First-principles data

r²SCAN+rVV10 run on bare Ta(110), surface Ta atom (bonded to 10 Ta, and to Mo and Cl of the adsorbate; level with the adsorbate-free surface's top heavy atom) beside reacted MoCl5 (split into Mo (on Ta) and 5 × Cl (on Ta)), coverage 0.81 per nm² (remark: other products may be lower) finished: min. Ta-Ta bond distance = 2.81 Å, largest bond length d(Ta–Ta) = 3.45 Å, Ta–Mo(ads) bond length = 2.49 Å, Ta–Cl(ads) bond length = 2.54 Å